Computed values

EV93 run on NbW5Mo4 (space group P4/mmm), (110) surface, 8.9 Å film finished: workfunction = 4.15 eV
mBJ run on Cu3PS4 (space group Pmn21), Te substituting for Cu (site 1 of 2), 1 in 12 finished: net magnetic moment of the simulation cell (spin only) = 1 Bohr magnetons, maximum spin magnetic moment on a single atom = 0.366 Bohr magnetons